Computed values

Calculations on the etch step (*O)3SiCl + HCl(g) + H2O(g) → (*O)2SiCl2 + *OH + H2O(g) (HCl breaking the Si-O back bond, with H2O as the proton's relay) on α-cristobalite SiO2(101) with 4.9 Cl per nm² (1.63 nm² cell) with HSE06-D3(BJ)//r2SCAN+rVV10 yield a calculated gap of the thin slab with its surface states (before the step) of 7.76 eV, a highest occupied level of the slab (before the step, relative to vacuum) of -9.28 eV, a lowest unoccupied level of the slab (before the step, relative to vacuum) of -1.51 eV, a calculated gap of the thin slab with its surface states (at the transition state) of 6.61 eV, a calculated gap of the thin slab with its surface states (after the step, with any gaseous product gone) of 7.55 eV and a highest occupied level of the slab (after the step, with any gaseous product gone, relative to vacuum) of -8.99 eV.